Simulation summary

compound & case & functional & remark & stable charge with the Fermi level at the VBM of 4H-SiC [e] & stable charge with the Fermi level at the CBM of 4H-SiC [e] \\
\hline
O vacancy with added H near the interface of SiO2 on the polar faces of 4H-SiC (model 3) & 0.8 Å into the amorphous SiO2 from interface 1, the Si face, (0001), of 4H-SiC against SiO2 & HSE06 & one site in one model; shallow levels aren't counted; its depth differs with its charge & 1 & -1 \\